Calculated properties

Calculations on Bi4P2S3 (P-3m1) (on the lattice of Bi4As2S3) with HSE06+D3 yield a ⟨d<sub>NN</sub>⟩ of 2.783 Å and a mean bond length between the P site and its 6 nearest neighbours of 2.920 Å.
With DFT (r2SCAN), we obtain for Zr3PtGa5 (P-62m) an intrinsic resistivity at 300 K of 126.9 micro-ohm cm.
With DFT (r2SCAN), we obtain for Bi1 Cs2 La1 Se4 (P2/m) an electron effective mass m* of 0.35 m0.
With DFT (r2SCAN), we obtain for ordered Mg<sub>0.25</sub>Cd<sub>0.25</sub>Zn<sub>0.5</sub>S (Amm2) a static dielectric constant κ of 8.1.
Calculations on C1 Mg1 N2 (R-3m) (at 8 gigapascals) with AM05 yield a calculated smallest direct gap of 4.827 eV.
With MACE-MPA-0 (machine-learned potential), we obtain for YAg2Al3 (P6/mmm) a ΔE<sub>f</sub> of -0.34 eV atom⁻¹.
With DFT (r2SCAN), we obtain for Ir1 Ni1 W2 (P4/mmm) an intrinsic resistivity at 300 K of 12.5 micro-ohm cm.
With SevenNet-l3i5 (machine-learned potential), we obtain for Al1 La2 Lu1 O6 (R-3) a C<sub>44</sub> of 51.83 GPa, a maximum zone-centre vibrational frequency of the computational cell of 681.3 cm⁻¹, a ν<sub>H</sub> of 0.329, an aggregate compressional wave velocity V<sub>P</sub> of 5.702 km/s, a transverse elastic wave velocity in the polycrystal of 2.876 km/s and an elastic-constant Debye temperature T<sub>D</sub> of 409.2 K.